La5Ga2Al (I4/mcm); r2SCAN meta-GGA; η of the EFG at Al: 0.00
monoclinic Ir3Sn2Ge2 (C2/m, monoclinic); r2SCAN meta-GGA; η of the EFG at Ge: 0.14
monoclinic CoIr5 (C2/m, monoclinic); r2SCAN meta-GGA; η of the EFG at Co: 0.13
C11H7AuIN (P-1); r2SCAN+rVV10; η of the EFG at N: 0.84; Au-site Vzz: -62.8 ×10²¹ V/m²; η of the EFG at Au: 0.05
hexagonal UPtSn (P-62m, hexagonal); r2SCAN meta-GGA; η of the EFG at Sn: 0.06
orthorhombic RbCdAuSe2 (Cmme, orthorhombic); r2SCAN+rVV10; η of the EFG at Rb: 0.05
Rb2TlIrCl6 (Pmmn); r2SCAN+rVV10; η of the EFG at Tl: 0.26
orthorhombic FeIr5 (Cmmm, orthorhombic); r2SCAN meta-GGA; η of the EFG at Fe: 0.63
RhPd2Pt5 (Fmmm); r2SCAN meta-GGA; η of the EFG at Rh: 0.73; η of the EFG at Pd: 0.57
BaCaMg2Rh (P4/mmm); r2SCAN meta-GGA; η of the EFG at Ba: 0.04
trigonal CeThIr2P2 (P-3m1, trigonal); r2SCAN meta-GGA; η of the EFG at Th: 0.06; Ir-site Vzz: 43.1 ×10²¹ V/m²; η of the EFG at Ir: 0.03
cubic Y12Ni6Ag (Im-3, cubic); r2SCAN meta-GGA; η of the EFG at Y: 0.03
Ba8RhAu2Sn (P2/m); r2SCAN meta-GGA; η of the EFG at Rh: 0.20; Au-site Vzz: 5.62 ×10²¹ V/m²; η of the EFG at Au: 0.90; Au quadrupolar coupling magnitude: 74.3 MHz; highest zero-field quadrupole resonance frequency of the Au nuclei: 41.9 MHz
monoclinic RbIn2UBr8 (P2/m, monoclinic); r2SCAN+rVV10; η of the EFG at Rb: 0.33
orthorhombic LaIr2Si4 (Pnma, orthorhombic); r2SCAN meta-GGA; η of the EFG at La: 0.14
cubic MnRuIrSi (F-43m, cubic), 193Ir Mössbauer resonance; r2SCAN meta-GGA; η of the EFG at Ir: 0.00
monoclinic BiHgF5 (C2/c, monoclinic); r2SCAN meta-GGA; η of the EFG at Bi: 0.43; Hg-site Vzz: 31.8 ×10²¹ V/m²; η of the EFG at Hg: 0.36
monoclinic Ba8AgAu2P (P2/m, monoclinic); r2SCAN meta-GGA; η of the EFG at P: 0.01
triclinic Ag2AuSn2 (P-1, triclinic); r2SCAN meta-GGA; η of the EFG at Ag: 0.13; Au-site Vzz: 12.4 ×10²¹ V/m²; η of the EFG at Au: 0.73; Au quadrupolar coupling magnitude: 164 MHz; highest zero-field quadrupole resonance frequency of the Au nuclei: 89.0 MHz
Y3SbS (Cmcm), 121Sb Mössbauer spectrum; r2SCAN+rVV10; η of the EFG at Sb: 0.29
tetragonal BaFeIrAs2 (I-4m2, tetragonal); r2SCAN meta-GGA; η of the EFG at Fe: 0.12
hexagonal Y2Sc6Zr (P6/mmm, hexagonal); r2SCAN meta-GGA; η of the EFG at Zr: 0.20
orthorhombic Y3RhIr2Zn2Sn (Amm2, orthorhombic); r2SCAN meta-GGA; η of the EFG at Sn: 0.25
Y3NiSi3 (Imm2); r2SCAN meta-GGA; η of the EFG at Ni: 0.17
NbVNiIr (Pmmm); r2SCAN meta-GGA; η of the EFG at V: 0.03
rhombohedral Ni6PdPt12 (R-3, rhombohedral); r2SCAN meta-GGA; η of the EFG at Ni: 0.47
Ba2Pt4Ga3Ge (P-4m2); r2SCAN meta-GGA; η of the EFG at Ba: 0.12
rhombohedral CaMg2Au2In2 (R-3m, rhombohedral); r2SCAN meta-GGA; η of the EFG at Au: 0.00; Au quadrupolar coupling magnitude: 247 MHz; highest zero-field quadrupole resonance frequency of the Au nuclei: 124 MHz